Computed values

Task: estimate the GGA-PBEsol result for a neutral S-site vacancy (site 3 of 5) in Cd5ZnS5Te [No. 8] (36-atom supercell, elemental reference states).
Answer: E_f 2.91 eV

Task: estimate the GGA-PBEsol result for a neutral Sb-site vacancy (site 3 of 10) in InAl9Sb10 [No. 1] (40-atom supercell, elemental reference states).
Answer: E_f 3.02 eV

Task: estimate the MACE-MPA-0 (machine-learned potential) result for a neutral Al-site vacancy (site 1 of 2) in Sc4Al3N7 [No. 12] (42-atom supercell, elemental reference states).
Answer: E_f 5.68 eV

Q: What does GGA-PBEsol give for a neutral Ba-site vacancy in BaPd2Al5 [No. 71] (32-atom supercell, elemental reference states)?
A: The E_f is 3.70 eV.